Simulation summary

With rev-vdW-DF2, we obtain for the reaction Mo(CH2CHCH2)Cp(CO)2* → MoCp(CO)2* + CH2CHCH2* on Mo(321) precovered with 1.8 (Cp) per nm² (1.67 nm² surface supercell) (remark: the barrier may be far too high, as the path may not begin at the reactant's lowest pose; DFT didn't follow the whole path) a Mo-C bond length in the transition state (breaking bond) of 3.64 Å, an abs(ν_imag) at the TS, rigid slab of 107 cm⁻¹, a net charge on the adsorbate at the saddle point (Bader partitioning) of -3.07 e and a ZPE correction to the forward barrier of 0.01 eV.